Computed values

| formula | case | method | result |
|---|---|---|---|
| bare TiN(100) surface | reaction RuCp2 → C10H9Ru* + H* (by C-H scission, with the H going to the surface's N; RuCp2 = bis(cyclopentadienyl)ruthenium), 1.16 nm² surface unit cell | r2SCAN+rVV10 | H–N separation at the saddle point for the bond that forms 1.27 Å; d_TS(C–H) of the bond cleaved in the reaction 1.50 Å; lower limit of the transition-state imaginary frequency 1246 cm-1 |
| otherwise clean AlN(11-20) | reaction NH2* → NH* + H* (decomposition of an adsorbed fragment; the group's H moves to a surface N atom that is three or more bonds from its site, and its N atom bonds to a surface Al atom that is two bonds from its site) at two bonded surface atoms (Al-NH2 and N-H), 1.07 nm² surface cell | r2SCAN+rVV10 | saddle-point distance R(H···N) of the bond formed in the reaction 1.15 Å; saddle-point distance R(N···Al) of the bond formed in the reaction 2.10 Å; TS bond length of the scissile N-H bond 1.49 Å; TS imaginary frequency (lower bound) 717 cm-1 |
| β-Si3N4(0001) with 6.0 NH2 and 6.0 NH per nm² | reaction N-SiH2(NEt2)* + NH3 → N-SiH2(NH2)* + HNEt2 (co-reactant's ligand exchange; following N-H* + SiH2(NEt2)2 → N-SiH2(NEt2)* + HNEt2; the grafted Si is bonded to one NH of the surface), 1.50 nm² cell | r2SCAN+rVV10 | TS distance between the H and N atoms that become bonded 1.42 Å; TS distance between the Si and N atoms that become bonded 1.88 Å; TS bond length of the N–H bond that is cleaved 1.20 Å; TS bond length of the Si–N bond that is cleaved 2.08 Å; lower bound on the TS imaginary frequency 1068 cm-1 |